DFT results

## lanthanum(III) molybdate (La$_{2}$Mo$_{3}$O$_{12}$) [P$\bar{4}$2$_{1}$m]
DFT (r2SCAN) results
shear modulus G: 22 GPa
E: 58 GPa

## CS$_{14}$ [R$\bar{3}$m]
r2SCAN+rVV10 results
shear modulus G: 5 GPa
E: 14 GPa

## Nb$_{5}$Sb$_{4}$ [I4/m]
DFT (r2SCAN) results
shear modulus G: 51 GPa
E: 132 GPa

## H$_{3}$N$_{4}$O$_{12}$Rb [R3]
r2SCAN+rVV10 results
shear modulus G: 4 GPa
E: 10 GPa

## Sb$_{4}$SrTi$_{3}$ [Fmmm]
DFT (r2SCAN) results
shear modulus G: 42 GPa
E: 103 GPa

## tungsten trioxide (WO$_{3}$) [P$\bar{4}$2$_{1}$m]
DFT (r2SCAN) results
shear modulus G: 72 GPa
E: 185 GPa

## Al$_{2}$CuLiTe$_{4}$ [I$\bar{4}$]
r2SCAN+rVV10 results
shear modulus G: 20 GPa
E: 52 GPa

## C$_{2}$PtTi$_{3}$ [P6$_{3}$/mmc]
DFT (PBEsol) results
shear modulus G: 101 GPa
E: 264 GPa

## CsSc12Si2Te12 [P21/m]
r2SCAN+rVV10 results
shear modulus G: 22 GPa
E: 56 GPa

## CsNb$_{4}$Sb$_{4}$Si$_{4}$ [Cmmm]
r2SCAN+rVV10 results
shear modulus G: 24 GPa
E: 62 GPa

## K$_{2}$SSe$_{3}$ZnZr [Cm]
r2SCAN+rVV10 results
shear modulus G: 22 GPa
E: 56 GPa

## O$_{11}$Ti$_{5}$Tl$_{2}$ [P2$_{1}$/m]
r2SCAN+U+rVV10 results
shear modulus G: 21 GPa
E: 55 GPa

## Mn$_{3}$Sb [P6$_{3}$/mmc]
DFT (r2SCAN) results
shear modulus G: 36 GPa
E: 91 GPa

## Mg$_{3}$S$_{4}$Zr [P6$_{3}$/mmc]
DFT (r2SCAN) results
shear modulus G: 63 GPa
E: 154 GPa

## Ga$_{4}$O$_{7}$Ra [P6$_{3}$/m]
DFT (r2SCAN) results
shear modulus G: 70 GPa
E: 181 GPa

## In$_{2}$MgNi [Cmcm]
DFT (r2SCAN) results
shear modulus G: 27 GPa
E: 73 GPa